Computed values

1. LiBaPb3B3N6 in R-3m: PET-MAD-S 1.6 (machine-learned potential) atomic volume 15 Å³ per atom
2. TiSSe in I212121, +1% strain applied along the [010] axis: HSE06 calculated band gap Eg 1.7 eV
3. Co3Rh5 in P4/mmm: r2SCAN magnetization M 1.4 μ_B/atom
4. HfZrTi6N8 in Fmmm, +4.5% [100]/[010] shear strain: PET-OMAD-S (machine-learned potential) E_strained − E_unstrained 6.959 meV/atom, shear component of the stress tensor 4.993 GPa
5. ZrSnS2Se2 in P3m1, (0001) in-plane biaxial strain of +1.2%: rev-vdW-DF2 atomic volume 25 Å³ per atom
6. Mn2IrNi3Ga2 in P-4m2: rev-vdW-DF2 (remark: doubtful: it includes the strain energy of another functional's geometry) formation energy from the elements -0.3 eV atom⁻¹
7. oxygen in R-3m, 1.5 GPa: HSE06+D3(BJ) magnetization M 1.0 μ_B/atom
8. Zr2VAl3 in R-3m, spin-unpolarized: r2SCAN-L calculated band gap Eg 0.0 eV
9. indium sesquitelluride in Fmm2: HSE06+D3(BJ) calculated band gap Eg 0.3 eV [measured: In2Te3 (F-43m): band gap 1.0 eV (298 K)]
10. In4AlP4Sb in Imm2, at the lattice parameters of In4AlAs4Sb: PBEsol K0 42 GPa
11. ZrSnSSe3 in Cm: r2SCAN+rVV10 average nearest-neighbor distance at the 6-coordinate Zr site 2.686 Å
12. ErP in Fm-3m, +3.6% biaxial strain in the (110) plane, other dimensions held: PBEsol (remark: not the ground state) average DOS within approximately ±0.2 eV of the Fermi level 3.017 states/eV per atom, average vF 0.803 10⁵ m/s, spin polarization around the Fermi energy -89.91 %, largest on-site spin moment 2.667 μB, E_strained − E_unstrained -4.934 meV/atom, mean in-plane normal stress in the tension-positive convention 5.623 GPa [measured: unstrained ErP (Fm-3m): ordered moment 5.7 μB (for Er)]